Calculated properties

According to r2SCAN meta-GGA, a Pd substitutional on Si in 2H-SiC (P6₃mc, #186) (1-in-24 replacement) has a cell parameter a of 3.096 Å, a c-axis lattice parameter of 5.048 Å, a mean distance between the dopant and its 4 nearest neighbours of 2.078 Å and a change in average atomic volume of 1.343 %.
At the r2SCAN meta-GGA level, orthorhombic AlGa₆Sb₇ (Imm2, #44) shows a cell parameter a of 4.346 Å, a b of 30.37 Å and a c-axis lattice parameter of 6.134 Å.
At the r2SCAN meta-GGA level, tetragonal Pd₂Ca₃ (P4/mbm, #127) shows a cell parameter a of 7.785 Å and a c-axis lattice parameter of 4.159 Å.
At the r2SCAN meta-GGA level, La substituting for Ba in Ba2TiSnO6 (Amm2) (1 in 6) shows a cell parameter a of 8.074 Å, a b of 5.755 Å, a c-axis lattice parameter of 5.761 Å, a mean distance between the dopant and its 12 nearest neighbours of 2.800 Å and a change in average atomic volume of -1.744 %.